CuPt-ordered Ga2PAs [No. 160], +1.5% (11-20) biaxial strain | PET-OMat-S (machine-learned potential) | lowest zone-centre optic mode frequency (negative when imaginary): 68.26 cm⁻¹
YScAlN3 [No. 156] | PET-OMat-S (machine-learned potential) | lowest zone-centre optic mode frequency (negative when imaginary): 139.2 cm⁻¹
stannite Cu2CdSiTe4 [I-42m], at 8 GPa | DFT-r2SCAN | lowest zone-centre optic mode frequency (negative when imaginary): 27.36 cm⁻¹
Ta2O5 [No. 65], +2% biaxial strain parallel to (100), zero out-of-plane strain | DFT-PBEsol | lowest zone-centre optic mode frequency (negative when imaginary): -174.4 cm⁻¹ | mean clamped-ion dielectric constant: 5.619 | polarization-averaged long-wavelength refractive index: 2.370; vs observed: unstrained Ta2O5 (phase not stated): electronic permittivity = 4.84 (from refractive index squared), refractive index = 2.24 (single crystal, at 514.5 nm)
Al2PAs [No. 160] | DFT-PBE | lowest zone-centre optic mode frequency (negative when imaginary): 90.40 cm⁻¹
double perovskite Ba2YNbO6, shear strain of +5.4% between the [110] and [001] directions | DFT-r2SCAN | lowest zone-centre optic mode frequency (negative when imaginary): 39.17 cm⁻¹
Cd3MgZn2O6 [No. 157], uniaxial strain ∥ [11-20]: +1%, transverse dimensions constant | MACE-MPA-0 (machine-learned potential) | lowest zone-centre optic mode frequency (negative when imaginary): 73.04 cm⁻¹
Na2Be3S4 [No. 187], +1.2% (0001) biaxial strain | DFT-PBEsol | lowest zone-centre optic mode frequency (negative when imaginary): 62.75 cm⁻¹ | mean clamped-ion dielectric constant: 3.817 | polarization-averaged long-wavelength refractive index: 1.954 | birefringence (n_e − n_o): -0.328
TlBr, 2D slab, +1.6% in-plane biaxial strain | PET-OMAD-S (machine-learned potential) | lowest zone-centre optic mode frequency (negative when imaginary): 19.24 cm⁻¹
brannerite-type ThTi2O6, +1% [001] uniaxial strain | DFT-r2SCAN | lowest zone-centre optic mode frequency (negative when imaginary): 113.4 cm⁻¹
rutile SnO2 [P42/mnm], -1.5% biaxial strain in the (001) plane | DFT-PBE (remark: doubtful) | lowest zone-centre optic mode frequency (negative when imaginary): 89.01 cm⁻¹
TaWCN [No. 25] | DFT-PBEsol | lowest zone-centre optic mode frequency (negative when imaginary): 172.0 cm⁻¹
C11b WSi2, -2% [001] uniaxial strain | PET-OMat-S (machine-learned potential) | lowest zone-centre optic mode frequency (negative when imaginary): 255.8 cm⁻¹
YSc2N3 [No. 71], under 6 GPa | DFT-PBE | lowest zone-centre optic mode frequency (negative when imaginary): 170.6 cm⁻¹
WS3 [No. 221], +4.5% (001) biaxial strain | SevenNet-0 (machine-learned potential) | lowest zone-centre optic mode frequency (negative when imaginary): -270.6 cm⁻¹
Mg2Bi2O7 [No. 12] | SevenNet-0 (machine-learned potential) | lowest zone-centre optic mode frequency (negative when imaginary): -125.2 cm⁻¹
2H-GaAs, +0.75% (0001) biaxial strain | DFT-PBEsol | lowest zone-centre optic mode frequency (negative when imaginary): 53.15 cm⁻¹
Ti3W3Al2C4 [No. 156] | PET-OMat-S (machine-learned potential) | lowest zone-centre optic mode frequency (negative when imaginary): 51.58 cm⁻¹
CaMgW2S8 [I-4] | PET-OMAD-S (machine-learned potential) | lowest zone-centre optic mode frequency (negative when imaginary): 37.65 cm⁻¹
cubic double perovskite Ba2MgWO6, -3% [001] uniaxial strain | MACE-MPA-0 (machine-learned potential) | lowest zone-centre optic mode frequency (negative when imaginary): 106.0 cm⁻¹
Al2O3 [No. 160], -1% (0001) biaxial strain | rigid-ion Morse (force field) | lowest zone-centre optic mode frequency (negative when imaginary): 175.6 cm⁻¹
macedonite (PbTiO3) | DFT-PBEsol | lowest zone-centre optic mode frequency (negative when imaginary): 89.38 cm⁻¹ | mean clamped-ion dielectric constant: 7.188 | polarization-averaged long-wavelength refractive index: 2.681 | birefringence (n_e − n_o): -0.109; vs observed: electronic permittivity = 7 (300 K), refractive index = 2.668 (ceramic, at 633 nm)
SnSi4C5 [No. 156], +1.6% (0001) biaxial strain | DFT (LDA) | lowest zone-centre optic mode frequency (negative when imaginary): 111.4 cm⁻¹
Li3PS4 [No. 121] | DFT-r2SCAN | lowest zone-centre optic mode frequency (negative when imaginary): 104.0 cm⁻¹
HgZnSe2 [No. 156] | SevenNet-l3i5 (machine-learned potential) | lowest zone-centre optic mode frequency (negative when imaginary): 33.86 cm⁻¹
AgInSb2 [C2/m] | PET-OMAD-S (machine-learned potential) | lowest zone-centre optic mode frequency (negative when imaginary): -44.30 cm⁻¹
alpha-NiS, shear strain of +1.2% between the [11-20] and [1-100] directions | DFT-PBE | lowest zone-centre optic mode frequency (negative when imaginary): 81.89 cm⁻¹
NiAl7 [No. 12] | MACE-MPA-0 (machine-learned potential) | lowest zone-centre optic mode frequency (negative when imaginary): 61.76 cm⁻¹
TlGaS2, 2D slab | DFT-PBEsol | lowest zone-centre optic mode frequency (negative when imaginary): 47.67 cm⁻¹
antifluorite Li2Se | MACE-MPA-0 (machine-learned potential) | lowest zone-centre optic mode frequency (negative when imaginary): 274.3 cm⁻¹
Ti2GeO6 [No. 5] | vdW-DF2 | lowest zone-centre optic mode frequency (negative when imaginary): 94.70 cm⁻¹
γ-CuBr, +1% [111] uniaxial strain | PET-OMAD-S (machine-learned potential) | lowest zone-centre optic mode frequency (negative when imaginary): 140.3 cm⁻¹